DFT results

We ran ωB97M-V//r²SCAN+rVV10 with a CCSD(T) cluster correction on the etch step (*Si)2(*SiH)SiH + HF(g) + H2O(g) → (*Si)(*SiH)SiHF + *SiH + H2O(g) (HF breaking the Si-Si back bond, with H2O as the proton's relay) on Si(100) 2×1 with both atoms of every dimer bearing one H (1.18 nm² supercell) (remark: not checked against measurements) and found that its co-adsorption energy of both molecules before reaction (negative if bound) is -0.68 eV, its energy of reaction between the separated reactants and the separated products is -0.42 eV, its energy of the adsorbed products relative to the separated reactants, before desorption is -0.77 eV and its desorption energy (E_des) of the gas-phase product is 0.35 eV. When the etch step (*NH)SiF3 + HF(g) + H2O(g) → *NH2 + H2O(g) + SiF4(g) (HF breaking the last Si-N back bond, with H2O as the proton's relay) on OH-terminated SiO2(101) (α-cristobalite, single silanols, 4.9 OH nm⁻²) (cell area 1.63 nm²) is calculated with HSE06-D3(BJ)//r²SCAN+rVV10 with a CCSD(T) cluster correction (remark: not checked against measurements), the co-adsorption energy of the two reactant molecules (negative if bound) is -1.17 eV, the net energy change from isolated reactants to isolated products is -0.62 eV, the reaction energy ΔE_r (free reactants to adsorbed products, desorption excluded) is -1.30 eV and the energy required to desorb both gaseous products is 0.68 eV.